DFT results

When the antiphase domain boundary on (110) in silicon carbide (F-43m) (after in-plane rigid-body translation from the ideal structure, 3% tensile strain normal to the plane, including work against the constant stress) is calculated with LDA on r2SCAN geometries (remark: not checked against measurements), the fault energy is 1942 mJ/m².